Relaxed structures from a DFT study of these cases:
- HfCl4 adsorbed on a full inhibitor layer of (dimethylamino)trimethylsilane (bound by SiMe3(NMe2) → SiC5H14N* + ½ H2; 2.0 per nm²) on bare Rh(111)
- the reaction HfCl4 → HfCl3* + Cl* at a full inhibitor layer of (dimethylamino)trimethylsilane (bound by SiMe3(NMe2) → SiC5H14N* + ½ H2; 2.0 per nm²) on bare Rh(111)
- the reaction HfCl4 → HfCl4* (between the inhibitors) at a full inhibitor layer of (dimethylamino)trimethylsilane (bound by SiMe3(NMe2) → SiC5H14N* + ½ H2; 2.0 per nm²) on bare Rh(111)
- the reaction [C5H14NSi]* + HfCl4 → Cl* + [C5H14NSi]HfCl3* at a full inhibitor layer of (dimethylamino)trimethylsilane (bound by SiMe3(NMe2) → SiC5H14N* + ½ H2; 2.0 per nm²) on bare Rh(111)
- HfCl4 adsorbed on a full inhibitor layer of (dimethylamino)trimethylsilane (bound by SiMe3(NMe2) → SiC5H14N* + ½ H2; 2.0 per nm²), less one molecule per cell, on bare Rh(111)
- the reaction HfCl4 → HfCl3* + Cl* at a full inhibitor layer of (dimethylamino)trimethylsilane (bound by SiMe3(NMe2) → SiC5H14N* + ½ H2; 2.0 per nm²), less one molecule per cell, on bare Rh(111)

They can include metastable forms and reference structures, such as a clean host or a free molecule. Learned potentials proposed many of the starting structures, and made any amorphous part.

A slab (C5Cl4H14HfNRh64Si, net moment 4.4 μB), relaxed in r2SCAN+rVV10 with the first 32 atoms held:
90
Lattice="10.7142 0 0 -5.3571 9.2788 0 0 0 25" pbc="T T F"
Rh 0 1.546 6
Rh 2.679 1.546 6
Rh 5.357 1.546 6
Rh 8.036 1.546 6
Rh -1.339 3.866 6
Rh 1.339 3.866 6
Rh 4.018 3.866 6
Rh 6.696 3.866 6
Rh -2.679 6.186 6
Rh 0 6.186 6
Rh 2.679 6.186 6
Rh 5.357 6.186 6
Rh -4.018 8.506 6
Rh -1.339 8.506 6
Rh 1.339 8.506 6
Rh 4.018 8.506 6
Rh 1.339 0.773 8.187
Rh 4.018 0.773 8.187
Rh 6.696 0.773 8.187
Rh 9.375 0.773 8.187
Rh 0 3.093 8.187
Rh 2.679 3.093 8.187
Rh 5.357 3.093 8.187
Rh 8.036 3.093 8.187
Rh -1.339 5.413 8.187
Rh 1.339 5.413 8.187
Rh 4.018 5.413 8.187
Rh 6.696 5.413 8.187
Rh -2.679 7.732 8.187
Rh 0 7.732 8.187
Rh 2.679 7.732 8.187
Rh 5.357 7.732 8.187
Rh 2.674 0.008 10.324
Rh 1.328 2.314 10.335
Rh 4.01 2.31 10.345
Rh 2.666 4.639 10.34
Rh 5.358 4.64 10.33
Rh -1.342 6.948 10.303
Rh 1.327 6.967 10.348
Rh 4.011 6.979 10.343
Rh 0.007 0.007 10.366
Rh 5.361 0.011 10.379
Rh -1.34 2.329 10.361
Rh 6.704 2.303 10.376
Rh -2.676 4.639 10.358
Rh -0.021 4.637 10.362
Rh -4.019 6.973 10.358
Rh 2.667 9.278 10.353
Rh -0.026 1.562 12.548
Rh 2.649 1.557 12.476
Rh 8.018 1.563 12.51
Rh 1.338 3.867 12.487
Rh 3.997 3.893 12.478
Rh 6.668 3.89 12.479
Rh -2.691 6.19 12.476
Rh -0.009 6.181 12.472
Rh 2.675 6.168 12.484
Rh 5.34 6.183 12.485
Rh -1.361 8.47 12.486
Rh 4.027 8.469 12.49
Rh 5.32 1.593 12.615
Rh -3.993 8.499 12.583
Rh 1.344 8.487 12.598
Rh -1.364 3.914 12.674
C 9.57 1.143 14.264
H 8.444 1.301 14.382
H 9.731 0.132 14.677
H 1.66 3.523 14.805
N -1.475 3.959 14.879
H 7.271 4.745 14.89
Cl -3.47 8.689 14.94
Hf -0.927 9.044 14.869
H 0.125 5.356 15.044
Cl 1.41 8.262 15.013
Cl 4.824 2.112 15.127
H 7.36 2.98 15.068
H -1.518 6.044 15.109
C 7.834 3.92 15.346
Si -0.566 2.483 15.445
C -0.888 5.204 15.42
C 1.226 2.943 15.632
H 1.822 2.036 15.734
H 7.788 4.032 16.436
H 1.354 3.529 16.548
H -0.875 5.193 16.517
Cl -1.141 8.265 17.132
H 8.526 1.637 17.161
C 9.553 2.006 17.152
H -0.517 1.199 17.515
H -1.08 2.829 17.868

A slab (C5H14NRh64Si, net moment 2 μB), relaxed in r2SCAN+rVV10 with the first 32 atoms held:
85
Lattice="10.7142 0 0 -5.3571 9.2788 0 0 0 25" pbc="T T F"
Rh 0 1.546 6
Rh 2.679 1.546 6
Rh 5.357 1.546 6
Rh 8.036 1.546 6
Rh -1.339 3.866 6
Rh 1.339 3.866 6
Rh 4.018 3.866 6
Rh 6.696 3.866 6
Rh -2.679 6.186 6
Rh 0 6.186 6
Rh 2.679 6.186 6
Rh 5.357 6.186 6
Rh -4.018 8.506 6
Rh -1.339 8.506 6
Rh 1.339 8.506 6
Rh 4.018 8.506 6
Rh 1.339 0.773 8.187
Rh 4.018 0.773 8.187
Rh 6.696 0.773 8.187
Rh 9.375 0.773 8.187
Rh 0 3.093 8.187
Rh 2.679 3.093 8.187
Rh 5.357 3.093 8.187
Rh 8.036 3.093 8.187
Rh -1.339 5.413 8.187
Rh 1.339 5.413 8.187
Rh 4.018 5.413 8.187
Rh 6.696 5.413 8.187
Rh -2.679 7.732 8.187
Rh 0 7.732 8.187
Rh 2.679 7.732 8.187
Rh 5.357 7.732 8.187
Rh 2.668 0.004 10.34
Rh 5.349 0.002 10.341
Rh 8.034 0.006 10.339
Rh 4.004 2.321 10.343
Rh 6.699 2.32 10.339
Rh 2.664 4.636 10.346
Rh 5.355 4.638 10.342
Rh -1.345 6.958 10.336
Rh 1.329 6.957 10.343
Rh 4.012 6.966 10.344
Rh 6.692 6.963 10.348
Rh -0.008 0.016 10.357
Rh -1.338 2.33 10.38
Rh 1.322 2.321 10.356
Rh -2.671 4.633 10.364
Rh -0.016 4.63 10.369
Rh 2.681 1.546 12.496
Rh 5.341 1.544 12.498
Rh 8.007 1.535 12.481
Rh 1.34 3.869 12.508
Rh 4.014 3.869 12.498
Rh 6.667 3.872 12.492
Rh -2.694 6.201 12.492
Rh -0.002 6.204 12.488
Rh 2.674 6.192 12.501
Rh 5.342 6.185 12.505
Rh -4.02 8.495 12.501
Rh -1.344 8.513 12.498
Rh 1.327 8.506 12.506
Rh 4.004 8.489 12.498
Rh -0.007 1.527 12.603
Rh -1.361 3.874 12.679
C -0.122 1.236 14.659
H 1.649 4.401 14.651
H 7.098 3.946 14.821
H 9.719 0.618 14.906
N -1.494 3.903 14.874
H 0.767 0.675 14.981
H 7.803 2.324 15.028
H -0.45 5.745 15.049
H -2.218 5.888 14.992
C 7.907 3.377 15.306
C -1.385 5.288 15.382
Si -0.164 2.845 15.553
C 1.435 3.805 15.556
H 2.271 3.11 15.676
H 7.787 3.48 16.392
H 1.457 4.512 16.391
H -1.43 5.304 16.479
C -0.584 2.544 17.362
H 9.28 1.872 17.49
H 0.281 2.064 17.829
H -0.782 3.462 17.922

A slab (C5Cl4H14HfNRh64Si, net moment 5 μB), relaxed in r2SCAN+rVV10 with the first 32 atoms held:
90
Lattice="10.7142 0 0 -5.3571 9.2788 0 0 0 25" pbc="T T F"
Rh 0 1.546 6
Rh 2.679 1.546 6
Rh 5.357 1.546 6
Rh 8.036 1.546 6
Rh -1.339 3.866 6
Rh 1.339 3.866 6
Rh 4.018 3.866 6
Rh 6.696 3.866 6
Rh -2.679 6.186 6
Rh 0 6.186 6
Rh 2.679 6.186 6
Rh 5.357 6.186 6
Rh -4.018 8.506 6
Rh -1.339 8.506 6
Rh 1.339 8.506 6
Rh 4.018 8.506 6
Rh 1.339 0.773 8.187
Rh 4.018 0.773 8.187
Rh 6.696 0.773 8.187
Rh 9.375 0.773 8.187
Rh 0 3.093 8.187
Rh 2.679 3.093 8.187
Rh 5.357 3.093 8.187
Rh 8.036 3.093 8.187
Rh -1.339 5.413 8.187
Rh 1.339 5.413 8.187
Rh 4.018 5.413 8.187
Rh 6.696 5.413 8.187
Rh -2.679 7.732 8.187
Rh 0 7.732 8.187
Rh 2.679 7.732 8.187
Rh 5.357 7.732 8.187
Rh 2.668 0.01 10.321
Rh 8.025 0.002 10.349
Rh 6.706 2.318 10.315
Rh 2.663 4.637 10.348
Rh 5.354 4.637 10.334
Rh -1.335 6.946 10.306
Rh 4.011 6.968 10.336
Rh 10.705 0.014 10.356
Rh -1.342 2.326 10.374
Rh 1.319 2.32 10.351
Rh 3.994 2.333 10.362
Rh -0.018 4.626 10.37
Rh 8.041 4.628 10.363
Rh 1.343 6.955 10.383
Rh 6.682 6.951 10.366
Rh -0.001 9.275 10.355
Rh 2.674 1.532 12.51
Rh 7.999 1.55 12.465
Rh 5.338 1.576 12.515
Rh 1.312 3.845 12.504
Rh 4.01 3.833 12.518
Rh 6.689 3.85 12.483
Rh -2.679 6.202 12.48
Rh -0.029 6.187 12.477
Rh 2.639 6.196 12.514
Rh 5.388 6.206 12.516
Rh -4.01 8.502 12.493
Rh -1.389 8.487 12.496
Rh 4.013 8.521 12.483
Rh -0.009 1.522 12.592
Rh 1.332 8.498 12.638
Rh -1.364 3.869 12.682
Cl 4.048 5.477 14.373
C -0.295 1.142 14.614
Hf 4.789 0.359 14.733
H 1.537 4.252 14.652
H 9.484 0.595 14.812
H 7.074 4.013 14.762
N -1.518 3.875 14.854
H 0.527 0.508 14.972
H 7.71 2.364 15.01
H -2.157 5.885 14.99
H -0.394 5.671 15.05
Cl 1.461 8.394 15.169
C 7.854 3.416 15.265
C -1.35 5.25 15.371
C 1.362 3.632 15.549
Si -0.263 2.734 15.553
H 2.195 2.928 15.62
Cl -2.399 8.583 15.835
Cl 4.933 2.263 16.133
H 7.71 3.543 16.343
H 1.434 4.321 16.397
H -1.4 5.263 16.468
C -0.735 2.411 17.336
H 9.082 1.797 17.431
H 0.088 1.861 17.801
H -0.879 3.326 17.916

A slab (C5Cl4H14HfNRh64Si, net moment 5 μB), relaxed in r2SCAN+rVV10 with the first 32 atoms held:
90
Lattice="10.7142 0 0 -5.3571 9.2788 0 0 0 25" pbc="T T F"
Rh 0 1.546 6
Rh 2.679 1.546 6
Rh 5.357 1.546 6
Rh 8.036 1.546 6
Rh -1.339 3.866 6
Rh 1.339 3.866 6
Rh 4.018 3.866 6
Rh 6.696 3.866 6
Rh -2.679 6.186 6
Rh 0 6.186 6
Rh 2.679 6.186 6
Rh 5.357 6.186 6
Rh -4.018 8.506 6
Rh -1.339 8.506 6
Rh 1.339 8.506 6
Rh 4.018 8.506 6
Rh 1.339 0.773 8.187
Rh 4.018 0.773 8.187
Rh 6.696 0.773 8.187
Rh 9.375 0.773 8.187
Rh 0 3.093 8.187
Rh 2.679 3.093 8.187
Rh 5.357 3.093 8.187
Rh 8.036 3.093 8.187
Rh -1.339 5.413 8.187
Rh 1.339 5.413 8.187
Rh 4.018 5.413 8.187
Rh 6.696 5.413 8.187
Rh -2.679 7.732 8.187
Rh 0 7.732 8.187
Rh 2.679 7.732 8.187
Rh 5.357 7.732 8.187
Rh -0.007 0.012 10.343
Rh 2.669 0.01 10.322
Rh 1.326 2.318 10.343
Rh 6.716 2.314 10.344
Rh 2.667 4.637 10.338
Rh 5.358 4.636 10.332
Rh -1.337 6.949 10.31
Rh 4.01 6.974 10.348
Rh 2.666 9.276 10.349
Rh -1.34 2.33 10.361
Rh 4.006 2.329 10.365
Rh -2.67 4.63 10.37
Rh -0.015 4.632 10.357
Rh 6.68 6.949 10.365
Rh 1.344 6.953 10.375
Rh 0.001 9.278 10.366
Rh 2.659 1.533 12.509
Rh 5.333 1.575 12.528
Rh 7.998 1.565 12.506
Rh 1.32 3.846 12.478
Rh 4.003 3.827 12.515
Rh 6.685 3.86 12.487
Rh -2.686 6.21 12.484
Rh -0.031 6.191 12.468
Rh 2.637 6.189 12.506
Rh 5.384 6.202 12.517
Rh -4.005 8.503 12.491
Rh -1.395 8.493 12.503
Rh 4.028 8.506 12.493
Rh -0.019 1.552 12.559
Rh 1.32 8.486 12.632
Rh -1.341 3.914 12.671
C 9.472 1.069 14.205
H 8.35 1.292 14.345
Cl 3.993 5.423 14.384
H 9.575 0.046 14.624
Hf 4.803 0.236 14.744
H 1.782 2.897 14.916
N -1.299 3.945 14.866
H 7.364 3.384 15.041
H 0.565 4.969 15.004
H 7.671 5.136 14.971
H -0.882 6.008 15.02
Cl 1.447 8.24 15.174
Si -0.625 2.341 15.444
C 8.038 4.181 15.364
C -0.459 5.06 15.367
C 1.204 2.461 15.739
H 1.584 1.446 15.891
Cl -2.272 8.361 15.922
Cl 5.038 2.179 16.08
H 8.024 4.231 16.459
H -0.454 5.077 16.465
H 1.414 3.031 16.649
H 8.213 1.777 17.007
C 9.29 1.935 17.086
H 9.736 1.009 17.46
H -1.242 2.708 17.836
